{"compound": "CsRbGa2S4", "space_group": "C2", "system": "neutral Rb vacancy, 32-atom cell, from the pure elements", "method": "revPBE+D3(BJ)", "remark": "doubtful: it includes the strain energy of another functional's geometry", "E_f [eV]": 4.02}
{"compound": "Na3K3B2S6", "space_group": "P-1, No. 2", "system": "neutral boron-on-sulfur antisite defect (site 1 of 3), 28 atoms per supercell, pure elements as reference", "method": "GGA-PBE", "remark": "doubtful: it includes the strain energy of another functional's geometry", "E_f [eV]": 5.52}
{"compound": "AlGaPAs", "space_group": "R3m, No. 160", "system": "neutral vacant arsenic site, 28 atoms per supercell, pure elements as reference", "method": "DFT-LDA", "remark": "doubtful: it includes the strain energy of another functional's geometry", "E_f [eV]": 3.87}
{"compound": "GaScN2", "space_group": "Pmmn, No. 59", "system": "neutral vacant gallium site, 32 atoms per supercell, pure elements as reference", "method": "GGA-PBE", "E_f [eV]": 5.04}
{"compound": "Fe4LaSb12", "space_group": "Im-3, No. 204", "system": "neutral interstitial boron atom, 34 atoms per supercell, pure elements as reference", "method": "PET-OMat-S (machine-learned potential)", "E_f [eV]": 1.79}
{"compound": "β-trisilicon tetranitride", "system": "neutral vacant nitrogen site (site 2 of 2), N-rich case, periodic cell with 28 atoms", "method": "GGA-PBE", "E_f [eV]": 5.29}
{"compound": "rock-salt ZrN", "space_group": "Fm-3m", "system": "neutral Zr vacancy, 54-atom cell, N-rich", "method": "GGA-PBEsol", "remark": "doubtful", "E_f [eV]": -0.32}
{"compound": "GeSSe", "system": "neutral sulfur-on-selenium antisite defect in a sheet, 36 atoms per supercell, pure elements as reference", "method": "MACE-MPA-0 (machine-learned potential)", "E_f [eV]": -0.19}